gaseous SiCpH2, name: (cyclopentadienyl)dihydridosilicon | ωB97M-V//ωB97X-D3(BJ) | Si 3p share of the extra electron's orbital in the relaxed anion 65 % | Si 3s share of the extra electron's orbital in the relaxed anion 22 % | H 1s share of the extra electron's orbital in the relaxed anion 7 % | C 2p share of the extra electron's orbital in the relaxed anion 5 % | root-mean-square radius of the extra electron's orbital in the relaxed anion 1.8 Å